- WMoSe4 (Pmma), biaxially strained by +1% in the (001) plane: PBE+D3(BJ) (remark: doubtful) mean electronic relative permittivity 13.41, long-wavelength refractive index (mean over directions) 3.663
- Se (P3121), +2% uniaxial strain along [11-20]: PBE+D3(BJ) (remark: doubtful) mean electronic relative permittivity 20.33, long-wavelength refractive index (mean over directions) 4.509; vs experiment: unstrained Se (gray (trigonal), P3121): electronic permittivity = 7 (in the basal plane, high frequency); unstrained Se (trigonal, P3121): refractive index = 2.737 (single crystal, at 1150 nm, in the basal plane, 296 K)
- CsSr2AsI2 (P-6m2): GGA-PBEsol (remark: doubtful) mean electronic relative permittivity 5.524, long-wavelength refractive index (mean over directions) 2.350
- cubic perovskite BaZrO3, -2.4% strain applied along the [110] axis: GGA-PBEsol mean electronic relative permittivity 4.950; vs experiment: unstrained BaZrO3 (Pm-3m): electronic permittivity = 4